Calculated properties

Crystal, Space group, Method, net magnetization [Bohr magnetons per atom]
bismuth(III) selenite, "P21/c, #14", r²SCAN, 0.00